First-principles data

formula	space group	case	functional	remark	result
cubic cobalt monosilicide	P213	free-standing 2.41 nm thick (100) film, 44 atomic layers, both surfaces Co/Si-terminated and cleaved 0.87 Å above the next Co/Si layer	RPBE on rescaled r²SCAN geometries	functionals differ widely on its moments	largest atomic magnetic moment 0.25 μB; lowest atomic magnetic moment (negative if opposed to the largest) -0.02 μB; net sum of the atomic magnetic moments (per 44-atom cell) 1.04 μB
a free-standing (112) film of 8 cation layers cut from tetragonal (P42/nmc) Hf0.5Zr0.5O2	-	indexed on a 3.6 × 3.6 × 5.2 Å cell, Hf and Zr in alternate planes, with 3 NH3 taken up on each face per 37 Å² cell	r²SCAN on r²SCAN+rVV10 geometries	not checked against measurements; it may have no barrier to the lower form; rough, as the bare film leaves this phase; only metastable	energy change from the bare film (per NH3 taken up, negative if favorable) -0.830 eV
otherwise bare AlN(10-10) slab with adsorbed ethanethiol	-	adsorbed as the whole molecule, 1.08 per square nanometre	ωB97M-V//r²SCAN+rVV10	not checked against measurements; at best metastable, as a reacted form is lower in r2SCAN+rVV10	adsorption energy (negative if bound) -1.41 eV
hydroxylated (0001)-oriented wurtzite ZnO surface with 5.6 × 10¹⁴ bridging OH/cm²	-	band of the Mo-O stretch of OH bonded to Mo and Zn (mixed with the skeletal bend at Zn bonded to four O; bend of OH bonded to three Zn; one mode per cell) at the reacting site after the step O-H* + MoO2Cl2 → O-MoO2Cl* + HCl, in-plane cell area of 1.1 nm²	rev-vdW-DF2	such values missed their lab check in r2SCAN+rVV10; the slab has an unscreened polarization field; the product may have lower forms	harmonic wavenumber 467 cm-1
adsorbate-free Cu (111) facet	-	surface Cu atom (bonded to 9 Cu, and to Br of the adsorbate; level with the adsorbate-free surface's top heavy atom; one of 10 alike) beside reacted GeBr4 (split into Br2Ge (on Cu) and 2 × Br (on Cu)), coverage 1.14 × 10¹⁴ cm⁻²	RPBE ΔSCF on r²SCAN+rVV10 geometries	its lab check passed, but had no case like this; other products may be lower	core-level Cu 2p3/2 binding energy (from the Fermi level, calibrated to one measured line) 932.63 eV; core-level Cu 2p3/2 binding-energy shift (relative to the substrate's own line) -0.18 eV
otherwise Cl-passivated Si(001)-2×1 surface	-	reaction AsCl3(g) → AsCl2* + Cl* (dissociative adsorption) at the two atoms of one dimer (bare Si and bare Si), A = 2.36 nm² per surface cell	HSE06-D3(BJ)//r²SCAN+rVV10	not checked against measurements	reaction energy (from the separated reactants to the product) -3.00 eV
three-pulse thermal ALD process for RuAl with Ru(CO)5 first, Al(CH3)2Cl second and H2 third on Al-terminated RuAl(100)	-	doses: 10 Pa for 2 s then 100 Pa for 10 s then 100 Pa for 10 s, with 5 s purges	a mean-field microkinetic model on optB88-vdW//rev-vdW-DF2 (worse than guessing on published processes)	this model missed its lab check; growth from the precursor alone may be false; the model has no sink for the precursor's carbon, so any that stays limits growth; self-limited growth, off the film's composition, with solid C favoured	net Al growth per cycle (400 °C) 0.69 atoms/nm²; net Ru growth per cycle (400 °C) 0.34 atoms/nm²
single Mo_Al defect in the first atomic layer of Al3Sc(111) (Al/Sc termination)	-	-	rev-vdW-DF2	-	height of Mo above the clean surface's top atoms -0.27 Å; displacement of Mo from the lattice site 0.29 Å; distance from Mo to the nearest Al 2.76 Å; distance from Mo to the nearest Sc 2.80 Å; Bader charge of Mo -1.10 e; largest displacement of a host atom 0.15 Å
a free-standing (101) film of 8 cation layers cut from polar orthorhombic (Pca21) HfO2	-	polar axis c, at +1.5% biaxial strain, bare	r²SCAN+rVV10	not checked against measurements; it may have no barrier to the lower form; only metastable	mean bond length of O bound to 2 cations (at the polarization's positive face) 2.00 Å; mean Bader charge of O bound to 2 cations (at the polarization's positive face) -1.26 e; mean bond length of O bound to 3 cations (at the polarization's positive face) 2.14 Å; mean Bader charge of O bound to 3 cations (at the polarization's positive face) -1.32 e
Y:HfO2, tetragonal P42/nmc, 6.25% cation-site substitution with 1.56% compensating and 1.56% additional uncompensated O-site vacancies	-	unstressed, disorder represented by a single Hf30Y2O62 quasirandom cell	HSE06 on r²SCAN+rVV10 geometries	not checked against measurements; the tetragonal cell is distorted, and is tetragonal only on average	highest filled level relative to the polar Pca21 phase's (aligned at the anions) 0.46 eV; lowest empty level relative to the polar Pca21 phase's (aligned at the anions) 0.50 eV
prereaction complex for the ligand exchange MoF6(g) + Al(C2H5)3(g) → Mo(C2H5)F5(g) + Al(C2H5)2F(g)	-	singlet spin state	ωB97X-D3(BJ)	-	entropy at 298 K and 1 bar relative to the separated reactants -145.9 J/(mol K); total Hirshfeld charge on the first reactant's atoms 0.19 e
tetragonal hafnium silicate	I41/amd	zinc interstitial (Zn_i)	r²SCAN with HSE06 band edges	a lower state may be missing; such peaks were too low in GaN	emission peak if radiative (hole capture at charge 0) 2.68 eV
beta-silicon nitride	P63/m	hafnium replacing silicon (HfSi), neutral charge state, defect density 1×10²⁰ cm⁻³	PBEsol (partly with r²SCAN force constants) + T-matrix and Boltzmann transport	the same calculation in r2SCAN missed its lab check; this method makes the pure crystal's conductivity far too high	mean phonon-defect scattering rate from the force-constant change alone (2 THz) 1.7 ns⁻¹; mean phonon-defect scattering rate from the force-constant change alone (3 THz) 16 ns⁻¹; mean phonon-defect scattering rate from the force-constant change alone (4 THz) 34 ns⁻¹; mean phonon-defect scattering rate from the force-constant change alone (6 THz) 160 ns⁻¹; mean phonon-defect scattering rate from the force-constant change alone (8 THz) 130 ns⁻¹; mean phonon-defect scattering rate from the force-constant change alone (12 THz) 77 ns⁻¹
Ru(0001) (clean surface)	-	ordered monolayer of the alcohol C4H10O (R-OH → RO* + ½ H2, R = butyl), Γ = 5.29 molecules nm⁻², 1/cell	rev-vdW-DF2	this kind of calculation missed its lab check; such tilts were far too large	tilt of the tails from the surface normal 32 degrees
a-InGaZnO (In:Ga:Zn = 3:2:1)	-	In atom (bonded to 6 O at 2.06 to 2.41 Å) (the lower in coupling of 2 such), no defects, quench #2	HSE06 on r²SCAN geometries	such values missed their lab check, which had only other elements; a learned potential made the glass	quadrupole coupling C_Q of ¹¹⁵In -228 MHz
GeSi3	P-4m2	Sn on Si's site, an ordered alloy, on the 2g site with 2 Si + 2 Ge neighbours at a mean 2.38 Å	DD-RSH-CAM	this method missed its lab check	only stable charge 0.00 e
the reaction Al(iPr-amd)(C2H5)* → Al(iPr-amd)* + C2H5* on Al-terminated θ-CuAl2(001)	-	iPr-amd: N,N'-diisopropylacetamidinate	optB88-vdW//rev-vdW-DF2	the same calculation in rev-vdW-DF2 missed its lab check; the saddle has no imaginary mode on a rigid slab	activation barrier from the adsorbed reactant 0.93 eV
amorphous Al2O3 with 7.2 OH/nm²	-	H2O adsorbed on a full inhibitor layer of aniline (bound by aniline + OH* → C6H6N* + H2O; 4.5 per nm²), A = 1.11 nm² per cell	r²SCAN+rVV10	one patch of a glass that a learned potential made; the slab has a lower form	change in the cell's dipole moment on adsorption (positive if its positive end points outward) 0.24 e Å; zero-point correction to the adsorption energy 0.12 eV; harmonic entropy of adsorption (250 °C, 1 bar) -160 J/(mol K)
dissociation of adsorbed CH3CHCH2 into CH3CHCH* and H* on Si-terminated NbSi2(10-12)	-	-	harmonic transition-state theory on rev-vdW-DF2	this method missed its lab check on barriers	log10 of the forward rate constant in s⁻¹ (200 °C) 5.8; log10 of the forward rate constant in s⁻¹ (300 °C) 7.1; log10 of the forward rate constant in s⁻¹ (400 °C) 8.0; log10 of the backward rate constant in s⁻¹ (300 °C, per site at unit coverages) 3.5; log10 of the reaction probability per collision from the gas (300 °C) -1.7
bare amorphous InGaZnO4	-	surface Ga atom (bonded to 3 O, and to C of the adsorbate; 2.4 Å below the adsorbate-free surface's top heavy atom) beside reacted GaEt3 (split into C4H10Ga (on O) and C2H5 (on Ga)), coverage 0.86 per nm²	r²SCAN on r²SCAN+rVV10 geometries	one small patch, and a learned potential made the glass; other products may be lower	Bader charge of Ga (ground state) 1.65 e; Bader charge of Ga (with the core hole, counting its charge) 1.99 e
gallium nitride	-	cerium replacing gallium (CeGa)	r2SCAN	-	unpaired electrons (charge +1) 0.0; unpaired electrons (charge 0) 1; local moment on the Ce atom (charge 0, in its PAW sphere) 0.78 μB
gaseous Co(NH2NH)Cp	-	-	ωB97M-V//ωB97X-D3(BJ)	-	energy of the quartet relative to the doublet 14.5 kJ/mol
SiO2/strained-Si0.5Ge0.5(001) (in-plane lattice constant of Si)	-	mean line of the regular Si atoms inside the Si0.5Ge0.5 in a stack	PBEsol on HSE06 geometries	one small model of the interface; the alloy is an ordered stand-in; the frozen core made Si's shifts 12% too large in test molecules	standard deviation over atoms of the initial-state Si 2p shift 0.07 eV
transfer of 2 CdI2 units from the solid to the gas phase as Cd2I4	-	layered structure, space group P-3m1, 1 formula unit per primitive cell	r²SCAN-D4//rev-vdW-DF2	the same calculation in rev-vdW-DF2 missed its lab check on differences between like compounds	static sublimation energy (no vibrations) 196.4 kJ/mol; sublimation enthalpy at 298 K 191.6 kJ/mol
bare Pnma-NiSi(010) (shortest cell edge along b)	-	C atom (bonded to 3 H and C) of intact adsorbed Pt(MeCp)Me3, coverage 0.89 × 10¹⁴ cm⁻²	PBEsol ΔSCF on r²SCAN+rVV10 geometries	not checked against measurements; the thin slab distorts; the surface is metastable, as it has a lower form; partly dissociated, with a bond stretched by over 18%; at best metastable, as a reacted form is lower; a charge-transfer final state, so the main line may lie higher	core-level C 1s binding-energy shift (relative to C bonded to 3 H and C in gaseous Pt(MeCp)Me3, after adding the adsorbate-free surface's work function) -0.87 eV
gas-phase reaction Ti(C5Me5)(OtBu)3 → Ti(C5Me5)(OH)(OtBu)2 + Me2C=CH2	-	-	ωB97M(2)//PBE0-D3(BJ)	not checked against measurements	activation enthalpy at 298 K (one step) 226.4 kJ/mol
amorphous SiO2 with 4.1 OH/nm²	-	reaction O-H* + MoO2Cl2 → O-MoO2Cl* + HCl at a full inhibitor layer of trimethoxy(phenyl)silane (bound by SiPh(OMe)3 + H* → SiC8H11O2* + CH4O; 2.1 per nm²), less one molecule per cell,, cell footprint 1.45 nm², gas pressure set to 10 Pa	transition-state theory on HSE06-D3(BJ)//r²SCAN+rVV10	not checked against measurements; one patch of a glass that a learned potential made; the reference layer relaxed to a lower form; the slab has a lower form; with estimated vibrations	Arrhenius activation energy of the reaction from the adsorbed state (400 °C) 0.97 eV; log10 of the rate constant of the reaction from the adsorbed state in s⁻¹ (400 °C) 5.9; log10 of the reverse rate constant in s⁻¹ (400 °C) 10.4; Arrhenius activation energy of desorption of the gaseous product (400 °C) 0.33 eV; log10 of the rate constant of desorption of the gaseous product in s⁻¹ (400 °C) 13.0; log10 of the reaction probability per collision (400 °C) -3.7
SiCl3F(a) → SiCl3(a) + F(a) on the (110) face of CsCl-prototype RuSi terminated by both Ru and Si	-	-	harmonic transition-state theory on RPBE//rev-vdW-DF2	the path may rise further; only an estimate, as no saddle converged	log10 of the backward rate constant in s⁻¹ (300 °C, per site at unit coverages) -2.1; log10 of the reaction probability per collision from the gas (300 °C) -18.4
the Σ11 (332)[1-10] symmetric tilt grain boundary in rock-salt TaC	-	-	PBEsol	not checked against measurements; a lower structure may exist	grain boundary energy 2.020 J/m²
gaseous La2(C4H14NSi2)6 (C4H14NSi2 has SMILES C[SiH](C)[N-][SiH](C)C)	-	from the crystal with space group P-1, 2 formula units per primitive cell	rev-vdW-DF2	-	dipole moment 2.03 D; lowest harmonic wavenumber 19 cm-1; mean La-N bond length 2.508 Å; mean bridged La-La distance 3.903 Å
isolated neutral Mo–Cd diatomic system	-	lowest state found, referenced to the free atoms	scalar-relativistic Hartree-Fock	not checked against measurements	interaction energy (0.35 Å apart) 8101.3 eV; interaction energy (0.4 Å apart) 5563.1 eV; interaction energy (0.45 Å apart) 3958.1 eV; interaction energy (0.5 Å apart) 2916.3 eV; interaction energy (0.6 Å apart) 1680.6 eV; interaction energy (0.7 Å apart) 989.4 eV
unsaturated bond on a Si atom bonded to three C atoms, close to the interface of SiO2 on the polar faces of 4H-SiC, model 3	-	0.7 Å from the SiO2/4H-SiC(0001) Si-face interface (interface 1), on the 4H-SiC side	HSE06	one site in one model	net spin moment (charge state +1) 0.00 μB; length of the Si atom's shortest bond, to C (charge state +1) 1.811 Å; intrinsic atomic orbital (IAO) charge of the Si atom (charge state +1) 1.17 e